{"compound": "TiN(100) with one N at 4.3 Å depth replaced by Hf", "system": "Hf moves off-site on relaxation", "method": "BEEF-vdW on rescaled rev-vdW-DF2 geometries", "remark": "the same calculation in rev-vdW-DF2 missed its lab check on pure metals", "substitution energy (Hf taken from solid Hf, N returned to gaseous NH3 minus 3/2 H2) [eV]": 10.87}